Simulation summary

Y2HfNiCu2Al3 (Amm2) | LDA (remark: doubtful: it relaxed to a cell whose proportions differ from the given one's by over 8%) | E_form -0.51 eV per atom
tetragonal Ca2MgNAs (P4/mmm) | r2SCAN | E_form -1.16 eV per atom
tetragonal LuCoIn5 (P4/mmm) | HSE06 | E_form -0.18 eV per atom
Cu2Al2STe3 (C2) | PBEsol | E_form -0.40 eV per atom
monoclinic BiSO3F (P2_1/m) | PBEsol | E_form -1.53 eV per atom
rhombohedral Sc2SiTe (R-3m) | WC (remark: doubtful: it includes the strain energy of another functional's geometry) | E_form -0.98 eV per atom
rhombohedral PbGe3 (R-3m) | SOGGA | E_form 0.20 eV per atom
orthorhombic Mg3CaO4 (Pmmm) | PBEsol | E_form -2.77 eV per atom